Calculated properties

Within r²SCAN ΔSCF, Be<sub>Ga</sub>–S<sub>O</sub> in beta-gallium sesquioxide (C2/m, #12) (charge +3, on the O site with 4 Ga at 1.87 to 2.07 Å and the Ga site with 6 O at 1.94 to 2.07 Å, atom: Be with 3 O at 1.58 to 1.65 Å and 1 S at 2.12 Å, part of the defect) (remark: such values missed their lab check, which had only other elements; functionals differ on Be's initial-state shifts) is found to have an initial-state component of the Be 1s XPS chemical shift, referenced to beryllium substituting for gallium in the -1 charge state of 2.03 eV and a final-state screening term in ΔE<sub>B</sub>(Be 1s) relative to Be_Ga(q = -1) of -0.34 eV. the reaction Ru(C6H6)(tmm)* → Ru(C6H6)* + tmm* on Ru(0001) precovered with 10.1 O per nm² (1.59 nm² cell, tmm: trimethylenemethane) was studied in harmonic transition-state theory on RPBE//rev-vdW-DF2 (remark: the path may rise further; only an estimate, as no saddle converged; may be too fast, as any rise to the separated fragments isn't counted), where its log10 of the reactive sticking coefficient at 300 °C, neglecting site blocking by the layer equals -15.2. An O atom (bonded to 1 In and 3 Ga; 3.34 Å from the defect) at an O vacancy holding one H (charge -1; as H on metal; the missing O was bonded to 1 In and 2 Ga; nearest metals In at 1.8 Å, Ga at 1.8 Å, Ga at 2.4 Å, Ga at 3.2 Å and Ga at 3.3 Å) in amorphous oxide with a metal composition of In:Ga:Zn = 1:4:1 was studied in r2SCAN (remark: such values missed their lab check; a learned potential made the glass; metals trap two of the electrons, and in HSE06 such forms are almost never as stable as charge +1), where its C_Q (e²qQ/h) of ¹⁷O equals 3.01 MHz and its quadrupolar asymmetry parameter η<sub>Q</sub> equals 0.46. Within r²SCAN+rVV10 on rev-vdW-DF2 geometries, an ordered monolayer of the thiol C11H25NS (R-SH → RS* + H*, R = 11-aminoundecyl, H* on a surface anion) on unpassivated (110) face of rutile-structured TiO<sub>2</sub> (coverage 2.61 molecules nm⁻², 1 per surface cell) (remark: not checked against measurements; sensitive to the slab's thickness) is found to have an energy change per molecule on reaction of the gas with the uncoated surface (negative if energy is released) of -1.95 eV. Within r2SCAN, an In atom (bonded to 5 O; 3.74 Å from the defect) at an O vacancy (charge 0; the missing O was bonded to 3 In and 1 Ga; nearest metals In at 1.9 Å, In at 2.1 Å, In at 2.4 Å, Ga at 2.4 Å and Ga at 3.7 Å) in amorphous oxide with a metal composition of In:Ga:Zn = 3:2:1 (remark: such values missed their lab check, which had only other elements; a learned potential made the glass; it may ionize in a larger cell; the sign means little, as η is near 1) is found to have a QCC C_Q for In-115 of -182 MHz and a quadrupolar asymmetry parameter η<sub>Q</sub> of 0.99. Within PBEsol, the band of the Si-F stretch of F bonded to Si (the higher in wavenumber of 2 such; one mode per cell) on amorphous Si3N4 with 4.3 F and 4.3 NH per nm² (1.2 nm² supercell) (remark: not checked against measurements; one small patch, and a learned potential made the glass) is found to have an I<sub>IR</sub> per cell (E ⊥ surface) of 110 km/mol. Within LAK on r²SCAN geometries, GaN (space group P6_3mc) doped with 6.1×10²⁰ cm⁻³ of Sn replacing 1.39% of the N atoms (periodically repeated neutral dopants, lattice constants fixed at the undoped r2SCAN values, no SOC) (remark: not checked against measurements) is found to have a v<sub>VB</sub>/v<sub>VB</sub>,0 after unfolding, at the one-hole-per-dopant energy of 0.97, a retained unfolding weight (valence band, at the level for 1 hole per dopant) of 72 %, a percentage of valence-band character on Sn at the hole Fermi level for one hole per dopant of 0.2 % and a percentage of valence-band character on the replaced atom in the pristine host at the Fermi energy set by one hole per dopant of 1.1 %. Within RPBE//rev-vdW-DF2, the reaction HF* → F* + H* on Si-terminated C54-TiSi<sub>2</sub>(111) precovered with 15.4 F per nm² (1.36 nm² surface supercell) (remark: the surface itself rearranges; the layer rearranges into a lower form than its reference; the layer has a lower arrangement that the search missed; counts from the reactant's rearranged layer; may include a further rebuilding of the surface) is found to have an activation barrier relative to the adsorbed reactant of 0.95 eV.